Calculated properties

Compound & Symmetry & Theory & Average partial charge on potassium by Bader partitioning [e] & Average partial charge on gadolinium by Bader partitioning [e] & Average partial charge on phosphorus by Bader partitioning [e] \\
\hline
orthorhombic K₃GdP₂ & No. 72 & r2SCAN+rVV10 & 0.75 & 1.58 & -1.92 \\